Simulation summary

Si: silicon with 1 F, 1 Sb and 1 Si added, structure 95624b / PBEsol / energy change from the start: -0.88 eV